Computed values

compound & symmetry & functional & ΔHf [eV per atom] \\
\hline
Bi3YLa3 & #198 & r²SCAN+rVV10 & -1.07 \\
CuVSb & #129 & r²SCAN & -0.14 \\
RhSr4 & #43 & r²SCAN & -0.17 \\
TiRbF4 & #127 & r²SCAN+U & -3.53 \\
Ba2Pd6AlP & R-3m & r²SCAN & -0.78 \\
La2Pd4AuAs3 & P-4m2 & r²SCAN & -0.91 \\
AgCu5Pd4 & #123 & r²SCAN & -0.09 \\
Ga3Pt12Co & #123 & r²SCAN & -0.37 \\